Calculated properties

| Compound | Space group | Case | Theory | Density of states N(E) averaged over approximately E_F ± 0.2 eV [states/eV per atom] |
|---|---|---|---|---|
| tetragonal NbMoO4 | I-4m2 | (100) face, 7.9 Å thick | GGA-PBEsol | 0.225 |